tetragonal (P42/nmc) phase of ZrO2 with cation-site Gd on 6.25% of cation sites and anion-site F on 3.12% of anion sites, stress-free, Zr30Gd2O62F2 SQS supercell, one configuration by r2SCAN+rVV10 (remark: not checked against measurements) => Hill bulk modulus 189 GPa, Hill shear modulus 73 GPa